Computed values

SevenNet-l3i5 (machine-learned potential) run on monoclinic S5SeSn6 (No. 12) finished: ΔE_f = -0.41 eV per atom
PET-MAD-S 1.6 (machine-learned potential) run on LiK2BiF6 (R-3) finished: ΔE_f = -2.88 eV per atom
LDA run on orthorhombic CNVZr3 (No. 44) (remark: doubtful: it includes the strain energy of another functional's geometry) finished: ΔE_f = -0.93 eV per atom
optB88-vdW run on trigonal ordered Mg0.25Hg0.375Zn0.375Te (No. 156) (remark: doubtful: it includes the strain energy of another functional's geometry) finished: ΔE_f = -0.39 eV per atom
PET-MAD-S 1.6 (machine-learned potential) run on rhombohedral ordered InP0.75Sb0.25 (No. 160) finished: ΔE_f = -0.30 eV per atom
r²SCAN run on Ti3VC2N2 (Cmmm) finished: ΔE_f = -1.39 eV per atom
vdW-DF2 run on monoclinic magnesium germanium nitride (No. 8) finished: ΔE_f = -0.54 eV per atom
SevenNet-0 (machine-learned potential) run on Ag2CdGeSe2Te2 (C2) finished: ΔE_f = -0.26 eV per atom